At the DFT (PBEsol) level, RuIr (P-6m2, #187) shows a unit cell dimension a of 2.709 angstrom and a unit cell dimension c of 4.310 angstrom.
According to DFT (PBE), Si substituting for Sb (site 2 of 2) in Al4AsPSb2 (Pm) (1 in 8) has a unit cell dimension a of 5.919 angstrom, a unit-cell parameter b of 4.105 angstrom, a unit cell dimension c of 8.374 angstrom, an avg. dopant–NN distance (4 neighbors) of 2.455 angstrom and a relative change in volume per atom of -1.762 %.
At the DFT (PBEsol) level, gray As (R-3m) shows a unit cell dimension a of 3.784 angstrom and a unit cell dimension c of 10.13 angstrom. As measured, it has a = 3.77, c = 10.56 Å (A7).
At the r2SCAN meta-GGA level, Hf substituting for Th in ThFe2 (Fd-3m) (12.5% Hf) shows a unit cell dimension a of 7.425 angstrom, an avg. dopant–NN distance (16 neighbors) of 3.065 angstrom and a relative change in volume per atom of -2.147 %.